First-principles data

GGA-PBEsol predicts that rhombohedral indium triphosphide (InP3) (R-3m) has a λ⟨ω²⟩ of 193 meV² and a logarithmic average phonon frequency ω_log of 20.4 meV.
r²SCAN predicts that cubic PtCdPb (F-43m) has a λ⟨ω²⟩ of 35 meV² and a r2SCAN logarithmically averaged phonon energy ħω_log of 7.9 meV.
GGA-PBEsol gives rhombohedral Y3Ag2Al7 (R-3m) a λ⟨ω²⟩ of 130 meV² and a logarithmic average phonon frequency ω_log of 18.9 meV.
GGA-PBEsol predicts that tetragonal ScPd5Al2 (I4/mmm) has a λ⟨ω²⟩ of 59 meV² and a logarithmic average phonon frequency ω_log of 17.0 meV.
GGA-PBEsol gives hexagonal ScRuGe (P-62m) a λ⟨ω²⟩ of 124 meV² and a logarithmic average phonon frequency ω_log of 15.4 meV.
GGA-PBEsol predicts that Ni5GaP (P4/mmm) has a λ⟨ω²⟩ of 42 meV² and a logarithmic average phonon frequency ω_log of 19.0 meV.
GGA-PBEsol predicts that trigonal LaAlBr (P-3m1) has a λ⟨ω²⟩ of 111 meV² and a logarithmic average phonon frequency ω_log of 15.8 meV.
GGA-PBEsol predicts that cubic ReO3 (Pm-3m) has a λ⟨ω²⟩ of 878 meV² and a logarithmic average phonon frequency ω_log of 48.4 meV.
r²SCAN predicts that monoclinic Y3Sc6Tl2PbC3 (C2/m) has a λ⟨ω²⟩ of 121 meV² and a r2SCAN logarithmically averaged phonon energy ħω_log of 25.4 meV.
GGA-PBEsol gives C49 hafnium digermanide a λ⟨ω²⟩ of 124 meV² and a logarithmic average phonon frequency ω_log of 16.1 meV.
GGA-PBEsol gives cubic YbCu4Cd (F-43m) a λ⟨ω²⟩ of 54 meV² and a logarithmic average phonon frequency ω_log of 14.3 meV.
GGA-PBEsol gives tetragonal MoPd4Pt4 (I4/mmm) a λ⟨ω²⟩ of 64 meV² and a logarithmic average phonon frequency ω_log of 14.8 meV.
GGA-PBEsol predicts that cubic LuTi3H8 (Pm-3m) has a λ⟨ω²⟩ of 722 meV² and a logarithmic average phonon frequency ω_log of 17.6 meV.
GGA-PBEsol gives YbCu2 (Imma) a λ⟨ω²⟩ of 21 meV² and a logarithmic average phonon frequency ω_log of 11.4 meV.
GGA-PBEsol gives Ti3GeC2 (P63/mmc) a λ⟨ω²⟩ of 462 meV² and a logarithmic average phonon frequency ω_log of 31.5 meV.
GGA-PBEsol gives HfAu4 (I4/m) a λ⟨ω²⟩ of 21 meV² and a logarithmic average phonon frequency ω_log of 8.9 meV.
GGA-PBEsol predicts that orthorhombic Li4Sr3Sb4 (Immm) has a λ⟨ω²⟩ of 70 meV² and a logarithmic average phonon frequency ω_log of 14.0 meV.
GGA-PBEsol gives HfMo2 (Fd-3m) a λ⟨ω²⟩ of 123 meV² and a logarithmic average phonon frequency ω_log of 18.4 meV.
GGA-PBEsol gives hexagonal HfRh6Si4 (P-6m2) a λ⟨ω²⟩ of 155 meV² and a logarithmic average phonon frequency ω_log of 16.6 meV.
GGA-PBEsol predicts that Ti4In2CN (P-3m1) has a λ⟨ω²⟩ of 335 meV² and a logarithmic average phonon frequency ω_log of 28.1 meV.
r²SCAN gives TiRuRhIn (P4/nmm) a λ⟨ω²⟩ of 27 meV² and a r2SCAN logarithmically averaged phonon energy ħω_log of 17.7 meV.
r²SCAN gives hexagonal YbAuBi (P63mc) a λ⟨ω²⟩ of 14 meV² and a r2SCAN logarithmically averaged phonon energy ħω_log of 5.3 meV.
GGA-PBEsol predicts that Lu2Mg2Ru (I4/mmm) has a λ⟨ω²⟩ of 78 meV² and a logarithmic average phonon frequency ω_log of 15.0 meV.
GGA-PBEsol gives tetragonal ThSnPo (I4/mmm) a λ⟨ω²⟩ of 20 meV², a logarithmic average phonon frequency ω_log of 10.9 meV and a μ₀H_c(0 K) of 0 mT.
GGA-PBEsol gives PtHg (P4/mmm) a λ⟨ω²⟩ of 15 meV², a logarithmic average phonon frequency ω_log of 8.5 meV and a μ₀H_c(0 K) of 0 mT.